Computed values

DFT-r2SCAN gives tetragonal ReTa$_7$Ba$_8$O$_{16}$N$_8$ in P4mm, tetragonal a shear modulus of elasticity of 90 GPa and a Young's modulus of 222 GPa.
r2SCAN+rVV10 gives the (021) orthorhombic BiSnKCs surface in Pbcm, orthorhombic a γ$_{surf}$ of 0.3 J m-2.
DFT-r2SCAN gives orthorhombic TlCu$_2$Gd$_2$ in Cmmm, orthorhombic a shear modulus of elasticity of 28 GPa and a Young's modulus of 73 GPa.
r2SCAN+rVV10 gives Mg2Ge2As3P in C2 an E$_f$ of -0.4 eV per atom.
DFT-r2SCAN predicts that the (0001) trigonal Bi$_5$SnPt$_3$ surface in P31m, trigonal (remark: on the Sn side of (0001), C next to Bi, O to Bi and Sn) has a DFT-r2SCAN reaction barrier for CO$_2$ dissociation starting from the free molecule and clean surface of 2.371 eV, a r²SCAN barrier height ΔE‡ for dissociating adsorbed CO$_2$ of 2.45 eV and a transition-state (TS) energy for CO$_2$ splitting at the r2SCAN level of 2.37 eV.
DFT-r2SCAN gives kyanite (Al2SiO5) in P-1 an electron effective mass in the lightest direction of 0.42 m0, an electron effective mass in the heaviest direction of 0.43 m0, an energy separation to the next conduction band at the CBM of 1.81 eV, a minimum CB to CB+1 separation ΔE$_{min}$ around the CBM of 1.72 eV, a magnitude of the exchange splitting of the conduction band edge of 0.00 eV and a m$_h$* along the lightest direction of 1.73 m0.
DFT-r2SCAN predicts that the (10-13) trigonal Mg$_2$YSi$_2$ surface in P-3m1, trigonal has a work function of 3.9 eV.
DFT-r2SCAN predicts that a dilute solid solution of gold in cubic NbTi$_3$N$_4$ in Pm-3m, cubic has an enthalpy of solution of Au of 4.86 eV, a solution energy of Au at the solubility limit of 4.87 eV and a V(cell with one Au solute) − V(pristine cell) of 15.6 Å³.
the study of a defect (r2SCAN, against HSE06's band edges, with one trapped carrier's self-interaction removed) gives V on Ge's site in SrGeO3 in Pm-3m a defect formation energy at mid-gap under the most favorable growth conditions of -0.91 eV.
DFT-r2SCAN predicts that monoclinic Zr$_4$Sr$_3$BaO$_{12}$ in Pm, monoclinic has an incompressibility of 158 GPa.
DFT-r2SCAN gives orthorhombic Zn$_4$Hf in Imma, orthorhombic a ρ$_{calc}$ of 9.37 g/cm3, an energy relative to competing phases of 34 meV atom⁻¹, an E$_{coh}$ of 2.63 eV per atom and a density of states at the Fermi energy of 0.41 per eV per atom.
the study of doping limits (r2SCAN, against HSE06's band edges) gives tetragonal GaZn$_2$AgS$_4$ in I-42m, tetragonal an n-type Fermi-level pinning position below the conduction band edge of 0.82 eV and a p-type doping limit above the VBM of 0.63 eV.